First-principles data

r2SCAN+D3(BJ) run on GaS [R-3m], Ta substituting for Ga, 1 in 14 finished: lattice constant a = 3.607 Å, lattice constant c = 23.15 Å, mean distance from the doped site to its 4 nearest neighbours = 2.434 Å, change in volume per atom = 0.699 %
r2SCAN meta-GGA run on monoclinic Ba2LaNbO6 [C2/m] finished: lattice constant a = 10.53 Å, lattice constant b = 6.092 Å, lattice constant c = 6.172 Å
r2SCAN meta-GGA run on tetragonal Ti5Rh4Pd [P4/mmm] finished: lattice constant a = 2.934 Å, lattice constant c = 17.30 Å
r2SCAN meta-GGA run on Hf2ZrTiN2 [Amm2] finished: lattice constant a = 3.210 Å, lattice constant b = 7.534 Å, lattice constant c = 7.338 Å, density = 9.809 g/cm³, mean distance to the nearest neighbour = 2.167 Å, shortest distance between two atoms = 2.094 Å
r2SCAN meta-GGA run on TaSi2C3 [Cm], Sc substituting for Ta (site 2 of 2), 1 in 6 finished: lattice constant a = 11.97 Å, lattice constant b = 3.187 Å, lattice constant c = 7.691 Å, mean distance from the doped site to its 4 nearest neighbours = 2.141 Å, change in volume per atom = 0.478 %
r2SCAN meta-GGA run on tetragonal Nb2Co2GaBi [I-42d] finished: lattice constant a = 5.888 Å, lattice constant c = 11.73 Å
r2SCAN meta-GGA run on 2H-CuAlO2, substitutional cobalt impurity at the copper site, 1 in 8 finished: lattice constant a = 2.845 Å, lattice constant c = 11.32 Å, mean distance from the doped site to its 2 nearest neighbours = 1.854 Å, change in volume per atom = 0.203 %
r2SCAN meta-GGA run on orthorhombic Ti6TaIn5 [Cmmm] finished: lattice constant a = 4.321 Å, lattice constant b = 13.17 Å, lattice constant c = 7.890 Å, density = 7.709 g/cm³, mean distance to the nearest neighbour = 2.894 Å, shortest distance between two atoms = 2.857 Å
r2SCAN meta-GGA run on monoclinic Sc2PtRh7In6 [Pm] (remark: doubtful: the cells may differ in a second way, such as a distortion that only some of them made, so their differences needn't come from the stated change) finished: lattice constant a = 8.090 Å, lattice constant b = 4.418 Å, lattice constant c = 8.124 Å, β of the conventional cell = 114.1 °
r2SCAN meta-GGA run on cubic Nb2Ru6B [Fm-3m] finished: lattice constant a = 7.902 Å, density = 10.81 g/cm³, mean distance to the nearest neighbour = 2.220 Å, shortest distance between two atoms = 2.056 Å
r2SCAN meta-GGA run on rhombohedral Y8Ge3TeSe4 [R-3m], substitutional bromine impurity at the selenium site (site 1 of 2), 1 in 8 finished: lattice constant a = 8.336 Å, lattice constant c = 20.36 Å, mean distance from the doped site to its 6 nearest neighbours = 2.955 Å, change in volume per atom = 0.210 %
DFT (PBEsol) run on hexagonal BaSi2 [P6/mmm], substitutional cesium impurity at the barium site, 1 in 12 finished: lattice constant a = 4.081 Å, lattice constant c = 5.065 Å, mean distance from the doped site to its 12 nearest neighbours = 3.527 Å, change in volume per atom = 0.971 %
r2SCAN meta-GGA run on trigonal Ti4CSb2P [P-3m1] finished: lattice constant a = 3.409 Å, lattice constant c = 13.05 Å
DFT (PBEsol) run on monoclinic LaSe2 [C2/m], substitutional antimony impurity at the selenium site (4-fold site), 1 in 20 finished: lattice constant a = 7.233 Å, lattice constant b = 13.86 Å, lattice constant c = 4.231 Å, mean distance from the doped site to its 4 nearest neighbours = 2.938 Å, change in volume per atom = -1.392 %
r2SCAN meta-GGA run on hexagonal Nb4AlGeC2 [P-6m2], substitutional bismuth impurity at the germanium site, 11.1% Bi finished: lattice constant a = 3.180 Å, lattice constant c = 13.32 Å, mean distance from the doped site to its 6 nearest neighbours = 2.817 Å, change in volume per atom = 0.914 %
DFT (PBEsol) run on monoclinic Cs2GeSeTe [P21/m] finished: lattice constant a = 9.485 Å, lattice constant b = 4.390 Å, lattice constant c = 10.22 Å, density = 4.325 g/cm³, mean distance to the nearest neighbour = 2.933 Å, β of the conventional cell = 100.3 °